Computed values

InSc$_{2}$YN$_{4}$ (Pmm2, no. 25) by WC -> reciprocal of the direction-averaged inverse hole effective mass 0.385 m0
GaInCu$_{2}$O$_{4}$ (Pnnm, no. 58), under biaxial strain of -1% in the (100) plane by PBE -> V/N 12.7 Å³/atom